DFT results

TiTa2 (21-30) (space group P-3m1)
functional: r2SCAN+rVV10
electron work function: 4.4 eV

Zr8Re (11-1) (space group C2/m)
functional: r2SCAN
electron work function: 3.1 eV

ZrNb2W (331) (space group Fm-3m)
functional: PBEsol
electron work function: 4.0 eV

CoO2 (221) (space group Pbcn)
functional: r2SCAN
electron work function: 6.5 eV

NbGe2 (space group P6222), (11-21) surface
functional: r2SCAN
electron work function: 4.3 eV

VRu3 (111) (space group Pm-3m)
functional: PBEsol
electron work function: 4.9 eV

YHf (110) (space group P4/nmm)
functional: r2SCAN+D4
electron work function: 3.2 eV

ZrCd2 (107) (space group I4/mmm)
functional: PBEsol
electron work function: 4.0 eV

Ta6AlSn (space group Pm-3), (201) surface
functional: PBEsol
electron work function: 4.2 eV

stumpflite (PtSb), (21-30)-oriented surface
functional: r2SCAN
electron work function: 4.7 eV

Sr2AlIrO6 (110) (space group Fm-3m)
functional: r2SCAN
electron work function: 5.1 eV

Nb9Ge2Sb (12-32) (space group P-3c1)
functional: r2SCAN
electron work function: 3.8 eV

Fe3Rh2Ir3 (102) (space group P4/mmm)
functional: r2SCAN
electron work function: 4.5 eV

Y3Zn2Al2Si4 (space group P63/mmc), (10-14) surface
functional: r2SCAN
electron work function: 3.5 eV

Ta2NbB2 (space group P4/mbm), (210) surface
functional: r2SCAN
electron work function: 4.4 eV

Au2Bi3 (space group P63/mmc), (0001) surface
functional: r2SCAN+rVV10
electron work function: 4.3 eV

Y4ZrIr2 (space group C2/c), (510) surface
functional: r2SCAN
electron work function: 3.4 eV

HfTaCo (111) (space group P4/mbm), spin-restricted
functional: r2SCAN
electron work function: 4.1 eV

Cs8AlO4 (100) (space group Ibam)
functional: r2SCAN
electron work function: 2.0 eV

Rb4O (space group I4/mmm), (112) surface
functional: r2SCAN+rVV10
electron work function: 1.9 eV

MgTi4GeN4 (10-18) (space group P63/mmc)
functional: r2SCAN
electron work function: 3.8 eV

AuCu3-type YSn3 (211) (space group Pm-3m)
functional: r2SCAN
electron work function: 3.9 eV

Ca6Ta7N14 (2-1-13) (space group R-3)
functional: PBEsol
electron work function: 2.7 eV

VWTc2 (211) (space group Fm-3m)
functional: r2SCAN
electron work function: 4.2 eV

Mg4In (310) (space group I4/m)
functional: r2SCAN
electron work function: 3.8 eV

Ti3Si (20-21) (space group P63/mmc)
functional: r2SCAN
electron work function: 4.1 eV

LaSi2 (21-31) (space group P6/mmm)
functional: r2SCAN
electron work function: 3.6 eV

IrO2 (space group P42/mnm), (310) surface
functional: r2SCAN
electron work function: 5.8 eV

V2Mo (001) (space group I4/mmm)
functional: r2SCAN
electron work function: 3.7 eV

Sc4Rh3Ir (104) (space group I4/mmm)
functional: r2SCAN
electron work function: 3.4 eV

Pd2B (110) (space group Pnnm)
functional: r2SCAN
electron work function: 4.3 eV

Ba3Au4Al4 (101) (space group Immm)
functional: r2SCAN
electron work function: 3.3 eV